Computed values

compound  symmetry  theory  density of states within about 0.4 eV of the Fermi energy [states/eV per atom]
tetragonal Al3SrSi  I4mm  r²SCAN  0.372